First-principles data

One impact of a neutral 25 eV Ar atom on clean Si(100)-p(2×2) (buckled dimers) + 13.5 Cl/nm² (incident along the normal, on a line that passes 1.76 Å from Cl 2.7 Å below the top and 1.50 Å from Si 7.7 Å below the top, slab at 0 K, depths below the host's highest atom, negative above it) was studied in r²SCAN molecular dynamics (remark: one trajectory, not a mean), where its ΔE_pot at 1.2 fs equals -0.02 eV, its ΔE_pot at 7.1 fs equals 0.06 eV, its ΔE_pot at 13 fs equals 0.49 eV, its ΔE_pot at 19.1 fs equals 1.69 eV, its ΔE_pot at 25.3 fs equals 3.19 eV and its ΔE_pot at 31.7 fs equals 3.40 eV.

The etch step SOCl2(g) → Cl (on 4 Sr) + SOCl (on 1 O and 3 Sr), with the surface's Ti-O, Sr-O, Sr-O and Sr-O parted (SOCl2 breaking its S-Cl bond) on clean SrO-terminated (001) surface of tetragonal SrTiO3 (1.21 nm² cell) was studied in rev-vdW-DF2//r²SCAN+rVV10 (remark: not checked against measurements), where its E(product) − E(separated reactants) equals -4.61 eV.

monoclinic (P21/c) Hf0.5Zr0.5O2 with Sr on 6.25% of the cation sites and W on 6.25% of the cation sites (stress-free, one quasi-random Hf14Zr14Sr2W2O64 cell) was studied in LDA, where its ε_r^S (static, mean) equals 20.1, its smallest principal static relative permittivity, strain-clamped equals 16.3, its intermediate principal component of the static permittivity tensor (clamped) equals 21.1 and its maximum principal value of the clamped static dielectric tensor (constant strain) equals 22.8.

Within LAK on r²SCAN geometries, a Zn atom (bonded to 4 O; to 5 O without the defect; 2.45 Å from the defect) at an O vacancy holding one H (charge +1; as H on metal; the missing O was bonded to 3 In and 1 Zn; nearest metals In at 2.0 Å, In at 2.1 Å, Zn at 2.5 Å, In at 2.6 Å and Zn at 3.2 Å) in amorphous In-Ga-Zn oxide (In:Ga:Zn = 2:1:3) (remark: such values missed their lab check; a learned potential made the glass) is found to have a zinc-67 quadrupolar coupling C_Q of 18.6 MHz.